Crystal  Symmetry  Case  Method  Remark  Ionization potential [eV]
Ge<sub>4</sub>SSe<sub>3</sub>  #36  two-dimensional (2D) nanosheet, 1L  r2SCAN+rVV10  doubtful: it relaxed to a cell whose proportions differ from the given one's by over 8%  5.03
Ba<sub>2</sub>SrIn<sub>2</sub>As<sub>4</sub>(010) slab  #12  d<sub>slab</sub> = 6.5 Å  r2SCAN meta-GGA  -  3.35
Ra<sub>2</sub>TeF<sub>2</sub>(100) slab  #139  d<sub>slab</sub> = 8.9 Å  GGA-PBEsol  -  2.30
HgZn<sub>3</sub>S<sub>4</sub>(11-20) slab  #156  d<sub>slab</sub> = 5.8 Å  r2SCAN meta-GGA  -  6.32